Ti$_3$Nb$_3$N (space group Fd-3m) / r²SCAN / G-modulus: 54 GPa / elastic modulus: 145 GPa
Y4In2O (space group I4/mmm) / r²SCAN / {001} Wulff area fraction: 32 %
CuV$_3$O$_8$ (space group C2/m) / r²SCAN+rVV10 / E$_{form}$: -2.26 eV per atom
ordered Ba$_{0.125}$Sr$_{0.875}$CrO$_4$ (space group P1) / r²SCAN / incompressibility: 60 GPa
Y$_{16}$TaMo$_{15}$O$_{48}$ (space group P-1) / r²SCAN+U / average volume per atom: 12.4 Å³/atom
BaTh(PO4)2 (space group C2/c) / HSE06 / computed smallest valence-to-conduction band separation at the same k-point: 7.50 eV
In$_2$TeSe$_2$ (space group R-3m) / HSE06 / computed electronic band gap: 0.00 eV
Sc$_4$HfN$_5$ (space group Immm), arsenic interstitial ($\mathrm{As_{i}}$) / r²SCAN (remark: with one N atom pushed out of its site) / E$_b$ of one added As atom: -8.00 eV / ΔV$_{rel}$(As_i): 26.1 Å³